Simulation summary

Task: estimate the HSE06 on r²SCAN geometries result for an In atom (bonded to 5 O; 3.05 Å from the defect) at an O vacancy holding two H (charge 0; as two H on metals; the missing O was bonded to 2 Ga and 1 Zn; nearest metals Ga at 1.9 Å, Zn at 2.1 Å, Ga at 2.5 Å, Ga at 3.1 Å and Zn at 3.4 Å) in amorphous InGaZnO4 (remark: such values missed their lab check, which had only other elements; a learned potential made the glass).
Answer: ¹¹⁵In quadrupole coupling C_Q (eQV_zz/h) 141 MHz